Calculated properties

Task: estimate the PET-OMat-S (machine-learned potential) result for NaCrP₂S₇ in C2, no. 5 (biaxial ε∥ = +2.4%, (001) plane).
Answer: energy difference ΔE with respect to the unstrained lattice 5.425 meV/atom and average in-plane normal stress (+ tensile, − compressive) 1.392 GPa

Q: What does PET-MAD-S 1.6+D3(BJ) (machine-learned potential) give for BaMoS₄ in I4₁/a, no. 88 (ε_[001] = -3%, uniaxial)?
A: The energy difference ΔE with respect to the unstrained lattice is 2.690 meV/atom and the applied uniaxial stress (σ > 0 for tension) is -1.029 GPa.

Task: estimate the PBE result for SnGe₂Te₃ in P3̄m1, no. 164 (biaxial ε∥ = +2%, (0001) plane).
Answer: energy difference ΔE with respect to the unstrained lattice 5.636 meV/atom and average in-plane normal stress (+ tensile, − compressive) 1.529 GPa

Q: What does PBE+D3(BJ) give for WMoSe4 in P-3m1 (+1% biaxial strain in the (0001) plane)?
A: The energy difference ΔE with respect to the unstrained lattice is 2.524 meV/atom and the average in-plane normal stress (+ tensile, − compressive) is 2.196 GPa.

Q: What does GFN1-xTB (tight binding) give for RuCo₂NiSi₈ in Cmmm, no. 65 (biaxial ε∥ = -1%, (001) plane) (remark: doubtful: it relaxed to a cell whose proportions differ from the given one's by over 8%)?
A: The energy difference ΔE with respect to the unstrained lattice is 1.362 meV/atom and the average in-plane normal stress (+ tensile, − compressive) is -1.528 GPa.

Task: estimate the WC result for SnAl2GeO6 in R3 (+2.4% biaxial strain in the (0001) plane) (remark: doubtful: it includes the strain energy of another functional's geometry).
Answer: energy difference ΔE with respect to the unstrained lattice 12.39 meV/atom

Task: estimate the MACE-MPA-0 (machine-learned potential) result for an ultrathin sheet of MoTe₂ (biaxial strain ε∥ = -1.6%).
Answer: energy difference ΔE with respect to the unstrained lattice 5.580 meV/atom and mean in-plane 2D stress (positive = tensile) -1.581 N/m

Task: estimate the PBE+D3(BJ) result for alpha-quartz SiO₂ (biaxial ε∥ = +1.5%, (112̄0) plane).
Answer: energy difference ΔE with respect to the unstrained lattice 1.921 meV/atom and average in-plane normal stress (+ tensile, − compressive) 1.619 GPa

Task: estimate the PET-MAD-S 1.6+D3(BJ) (machine-learned potential) result for Mo₂S₃Se in P3m1, no. 156 (ε_[0001] = -1%, uniaxial).
Answer: energy difference ΔE with respect to the unstrained lattice 0.328 meV/atom and applied uniaxial stress (σ > 0 for tension) -0.598 GPa

Task: estimate the LDA result for W₂MoO₉ in Cmmm, no. 65 (-4.5% (010) biaxial strain, out-of-plane dimension fixed).
Answer: energy difference ΔE with respect to the unstrained lattice 113.6 meV/atom and average in-plane normal stress (+ tensile, − compressive) -30.32 GPa

Q: What does CHGNet 0.3.0 (machine-learned potential) give for InY₂AlN₄ in P3m1, no. 156 (biaxial ε∥ = -0.5%, (0001) plane)?
A: The energy difference ΔE with respect to the unstrained lattice is 0.350 meV/atom and the average in-plane normal stress (+ tensile, − compressive) is -0.725 GPa.

Q: What does PBEsol give for hexagonal InN (biaxial ε∥ = +3%, (0001) plane)?
A: The energy difference ΔE with respect to the unstrained lattice is 20.04 meV/atom and the average in-plane normal stress (+ tensile, − compressive) is 6.776 GPa.